r2SCAN gives SnKRb2F6 (R-3m) a mean Rb Bader volume of 28.8 Å³, a mean K Bader volume of 18.7 Å³, a mean Sn Bader volume of 13.7 Å³ and a mean F Bader volume of 18.4 Å³.
r2SCAN + SOC predicts that MnSrF5 (C2/c) has a magnetocrystalline anisotropy energy per unit volume of 0.65 MJ/m³ and a magnetic anisotropy energy (MAE) of 0.46 meV per magnetic atom.